Calculated properties

- K₂Au₃ intermetallic (space group Immm, No. 71), r2SCAN-relaxed structure, a < b < c: PBEsol + Boltzmann transport with a constant mean free path (remark: not checked against measurements) three-axis-averaged transverse orbital Δρ/ρ(0) at Bℓ = 100 T nm (ℓ the mean free path) 1.1 %, three-axis-averaged transverse orbital Δρ/ρ(0) at Bℓ = 1000 T nm (ℓ the mean free path) 29 %, orbital Δρ_∥/ρ_0 averaged over three axes at Bℓ = 100 T·nm 0.40 %, orbital Δρ_∥/ρ_0 averaged over three axes at Bℓ = 1000 T·nm 8.9 %
- Rh3Te4 (space group C2/m), r2SCAN structure, axes b < c < a: r2SCAN + spin-orbit coupling + Boltzmann transport with a constant mean free path (remark: not checked against measurements) three-axis-averaged transverse orbital Δρ/ρ(0) at Bℓ = 100 T nm (ℓ the mean free path) 1.3 %, three-axis-averaged transverse orbital Δρ/ρ(0) at Bℓ = 1000 T nm (ℓ the mean free path) 43 %, orbital Δρ_∥/ρ_0 averaged over three axes at Bℓ = 100 T·nm 0.81 %, orbital Δρ_∥/ρ_0 averaged over three axes at Bℓ = 1000 T·nm 25 %